Simulation summary

Compound	Symmetry	System	lab value	Method	Remark	Result
Cs2InCl5	P4/mmm	-	-	DD-r²SCANH	-	computed direct band gap 6.678 eV
Mg2Ir2Ga3	C2/m	+2.4% isotropic strain within the (001) plane	-	PET-OMat-S (machine-learned potential)	-	E(ε) − E(0) 6.776 meV per atom; mean biaxial stress (tension positive) 2.547 GPa
Li3AgLu4Se8	P-3m1	-	-	optPBE-vdW	-	cell volume per atom 23.1 Å^3/atom
wurtzite InAs	P63mc	+3% uniaxial strain along [0001], other dimensions held	-	PBEsol	-	E(ε) − E(0) 7.675 meV per atom; σ (uniaxial, tension positive) 3.118 GPa
TiWNi2Al4	Pmm2	-	-	r²SCAN-L	-	D(E) averaged from about 0.2 eV below to about 0.2 eV above E_F 0.626 states/eV per atom
Sc2W	I4/mmm	-	-	HSE06	-	D(E) averaged from about 0.2 eV below to about 0.2 eV above E_F 1.237 states/eV per atom; ⟨v_F⟩ 3.636 10⁵ m/s
Pb2CGe	R3m	-	-	r²SCAN	-	D(E) averaged from about 0.2 eV below to about 0.2 eV above E_F 0.222 states/eV per atom; ⟨v_F⟩ 5.760 10⁵ m/s
NaCaLuH6	P-6	+1.6% biaxial strain in the (11-20) plane	-	r²SCAN	doubtful	electron band mass 1.05 m_e
KScSSe	R3m	-	-	r²SCAN	-	cell volume per atom 24.6 Å^3/atom
Zr3GeAs	Cmcm	-	-	r²SCAN+D3(BJ)	-	formation energy per atom -0.91 eV/atom
AsF3	P63	at 4 GPa	-	MGGAC	-	computed direct band gap 6.549 eV
RbPbCl3	R-3	-0.8% biaxial strain in the (11-20) plane	-	SevenNet-0+D3(BJ) (machine-learned potential)	-	cell volume per atom 34.5 Å^3/atom
Ti2W2Co2NiPt	Cmmm	-0.5% isotropic strain within the (001) plane	-	SevenNet-0 (machine-learned potential)	-	cell volume per atom 13.6 Å^3/atom
alpha-CO	-	-	C11 = 2.41 GPa (α, 61 K, ultrasonic), C12 = 1.44 GPa (α, 61 K, ultrasonic)	HSE06+D3	-	computed direct band gap 8.046 eV; elastic stiffness constant C11 3.49 GPa; elastic stiffness constant C12 3.21 GPa; elastic stiffness constant C44 2.28 GPa
Ba2Ca2As2O	I4/mmm	-	-	r²SCAN	-	formation energy per atom -1.98 eV/atom
Ba2HfO4	I4/mmm	-	-	GLLB-SC	-	computed direct band gap 6.476 eV
NiIn5	P4/mmm	-	-	MACE-MPA-0 (machine-learned potential)	without LO-TO splitting	highest optical phonon frequency at Γ 131 1/cm
MoCr5AlGa	Pmm2	-	-	r²SCAN	-	cell volume per atom 12.4 Å^3/atom
BaMgYTaO6	F-43m	-	-	MACE-MPA-0 (machine-learned potential)	-	wavenumber of the lowest-lying optical phonon at the Brillouin zone centre (negative if imaginary) -271.4 1/cm
HfNbIr6	Fm-3m	-	-	PBEsol	-	cell volume per atom 14.8 Å^3/atom
Ir2HgGa	P4_2/mmc	-	-	r²SCAN	-	length of lattice vector a 6.383 Å; cell length c 6.146 Å; crystallographic density D_x 17.37 g cm⁻³; average nearest-neighbor distance 2.662 Å
MgCdTe2	Amm2	-	-	DSH	-	computed E_g 2.55 eV
GaSnBi	I4mm	-	-	PET-OMAD-S (machine-learned potential)	-	arithmetic mean of the Voigt and Reuss shear moduli 7.20 GPa; Hill-averaged Young's modulus 20.69 GPa; elastic stiffness constant C11 68.37 GPa; elastic stiffness constant C12 52.99 GPa; elastic stiffness constant C13 49.56 GPa; elastic stiffness constant C33 54.78 GPa
α-cristobalite SiO2	P41212	+4.5% shear strain between [001] and [100]	-	PBEsol	doubtful: two programs disagree under PBEsol	m_h* (harmonic average over directions) 1.839 m_e